compound & space group & system & functional & remark & result \\
\hline
Si (silicon) & - & gold–indium defect pair (AuSi–InSi), overall spin moment 1 μB when the defect charge is -1, 0 μB when it is -2 & r2SCAN & one charge would lose its carrier to a band; such barriers missed their lab check, and real ones can be far lower & Eb (Marcus), electron capture, q = -1 0.13 eV; hole capture barrier from Marcus theory (initial charge state -2) 1.76 eV \\
monoclinic HfO2 & P21/c & Ru on Hf's site, net spin 1 μB at charge -3 and 0 μB at charge -4, in a metastable form at charge -3 & HSE06 & one charge is never the lowest (negative U); a lower electronic state was found; the carrier changes its orbital on the way; one vibration describes it poorly; the host also self-traps holes; such barriers missed their lab check, and real ones can be far lower & hole capture barrier from Marcus theory (initial charge state -4) 1.31 eV \\
α-quartz silica & P3221 & bismuth substituting for silicon (BiSi), overall spin moment 1 μB when the defect charge is 0, 0 μB when it is -1 & HISS & other motions may carry the capture; one vibration describes it poorly; such barriers missed their lab check, and real ones can be far lower & Eb (Marcus), electron capture, q = 0 2.18 eV \\
beta-silicon nitride & - & antimony substituting for silicon (SbSi), overall spin moment 0 μB when the defect charge is +1, 1 μB when it is 0 & HSE06 & one charge is never the lowest (negative U); such barriers missed their lab check, and real ones can be far lower & Eb (Marcus), electron capture, q = +1 0.25 eV; classical hole capture barrier at charge 0 from the configuration coordinate diagram 1.16 eV; hole capture barrier from Marcus theory (initial charge state 0) 0.94 eV \\
wurtzite GaN & P63mc & Si on N's site, net spin 0 μB at charge +5 and 1 μB at charge +4 & HSE06 & it has rearranged away from the named sites; one charge is never the lowest (negative U); the same atoms are lower as another defect; an unsure charge correction; the carrier changes its orbital on the way; such barriers missed their lab check, and real ones can be far lower & Eb (Marcus), electron capture, q = +5 0.69 eV; classical hole capture barrier at charge +4 from the configuration coordinate diagram 0.00 eV; hole capture barrier from Marcus theory (initial charge state +4) 0.01 eV \\
4H-SiC & P63mc & B on Si's site next to a vacancy of C, on the hexagonal site of C and the quasi-cubic site of Si, net spin 0 μB at charge +1 and 1 μB at charge 0, in a metastable form at charge +1 & HSE06 & such barriers missed their lab check, and real ones can be far lower & Eb (Marcus), electron capture, q = +1 0.17 eV; classical hole capture barrier at charge 0 from the configuration coordinate diagram 1.79 eV; hole capture barrier from Marcus theory (initial charge state 0) 1.42 eV \\
zinc-blende SiGe & F-43m & interstitial hydrogen (H_i), chemically ordered alloy, total spin moment of 0 μ_B in the +1 charge state and 1 μ_B in the 0 charge state, with the 0 state in a metastable geometry & HSE06 & one charge is never the lowest (negative U); such barriers missed their lab check, and real ones can be far lower & Eb (Marcus), electron capture, q = +1 0.13 eV; classical hole capture barrier at charge 0 from the configuration coordinate diagram 1.25 eV; hole capture barrier from Marcus theory (initial charge state 0) 2.25 eV \\
monoclinic gallium(III) oxide & - & gallium monovacancy (VGa), on Ga bonded to 4 O at 1.84 Å on average, magnetization 3 μB per cell at charge +2 and 2 μB per cell at charge +1 & HISS & the same atoms are lower as another defect; the spin is unsure; such barriers missed their lab check, and real ones can be far lower & Eb (Marcus), electron capture, q = +2 1.50 eV \\